Computed values

r2SCAN run on tetragonal Nb₅Ge₃ finished: net moment = 0.0 μB per atom
r²SCAN+U run on La2CoO4 (P42/ncm) finished: shear modulus = 40 GPa, Young's modulus = 109 GPa
HSE06 run on AuAgTeS₃ (P2₁/m, #11) finished: calculated least direct gap = 1.36 eV, calculated band gap with spin-orbit coupling = 0.52 eV
r2SCAN run on CuGeSiP₃ (Cm, #8) finished: elongation of the equilibrium shape = 1.15, flatness of the equilibrium shape = 1.01, share of the equilibrium shape on its main form of face = 20 %, mean surface energy of the equilibrium shape = 0.91 J/m², formation energy of a 5 nm particle = -0.069 eV per atom, sphericity of the equilibrium shape = 0.95